HgP2 (space group P-3m1, no. 164); rVV10; theoretical VBM–CBM gap 0.45 eV
Mg2LaNbO6 (space group R3, no. 146); SevenNet-0 (machine-learned potential); enthalpy of formation -2.87 eV atom⁻¹
BaSr2As2 (space group P-3m1, no. 164); HSE06; theoretical VBM–CBM gap 1.99 eV
ScFBrI (space group R3m, no. 160); vdW-DF-C09; V/N 22.1 Å^3/atom
TiPtHg (space group P4/nmm, no. 129); HISS; theoretical VBM–CBM gap 0.00 eV
Ca4NSbTe (space group Cmcm, no. 63); r2SCAN+rVV10; direction-averaged hole mass mh (harmonic mean) 0.303 mₑ
CaYbCo4Ge4 (space group Cmmm, no. 65); BEEF-vdW; average DOS within approximately ±0.4 eV of the Fermi level 0.583 states/eV per atom
Ga2AlP3 (space group P63mc); WC; theoretical VBM–CBM gap 1.31 eV